Calculated properties

Q: What does HSE06 give for MgZn₂Se₂Te (No. 156)?
A: The heat of formation is -0.88 eV atom⁻¹.